Calculated properties

rev-vdW-DF2 gives NaHSe in P4/nmm an optical transition energy (median) of 6.224 eV.

DFT (r2SCAN) gives Mg2Hg2Se3S in Pm an optical transition energy (median) of 5.029 eV.

HSE06+BSE predicts that InSeO3H in P-1 has an optical transition energy (median) of 6.913 eV.

AK13 predicts that PbSnMgTe3 in C2/m (C2 order with 57% unlike pairs) (remark: doubtful: a label or description may not fit the structure that was computed) has an optical transition energy (median) of 2.764 eV.